(100)-oriented GaRuMg surface (Amm2, no. 38), 14.7 Å film | mBEEF | density of states within about 0.2 eV of the Fermi level: 0.398 states/eV per atom
HfVS2Se2 (Cm) | DFT-LDA | density of states within about 0.2 eV of the Fermi level: 0.583 states/eV per atom | spin polarisation near the Fermi level: 74.57 % | largest spin moment on one atom: 1.014 μB
(001)-oriented rock-salt cerium antimonide surface, 9.4 Å film | GGA-PBEsol | density of states within about 0.2 eV of the Fermi level: 4.630 states/eV per atom | spin polarisation near the Fermi level: 90.49 % | largest spin moment on one atom: 0.797 μB
(111)-oriented Al₂Rh₆B surface (Fm-3m, no. 225), 4.5 Å film | optB88-vdW | density of states within about 0.2 eV of the Fermi level: 1.360 states/eV per atom